Simulation summary

B7N5P2 (I-4m2) | DFT (PBEsol) (remark: doubtful) | mean clamped-ion dielectric constant 8.277 | orientation-averaged phonon thermal conductivity at 300 K 184.4 W/(m K) | lattice thermal conductivity κ_⊥ (normal to c) at 300 K 224.5 W/(m K) | direction-averaged lattice contribution to the thermal conductivity at 300 K with every element isotopically pure 207.2 W/(m K) | direction-averaged n(0) 2.877
Ca4SbTe2Cl (I4/mmm) | DFT (PBEsol) (remark: doubtful) | mean clamped-ion dielectric constant 7.114 | direction-averaged n(0) 2.667
Mg4ZnCdO6 (C2/m, no. 12) | N12 | mean clamped-ion dielectric constant 3.724 | direction-averaged n(0) 1.930
CsRb3TeHI (Imm2, no. 44), applied [100]–[010] shear of +1.5% | r2SCAN+D4 | mean clamped-ion dielectric constant 3.188 | direction-averaged n(0) 1.786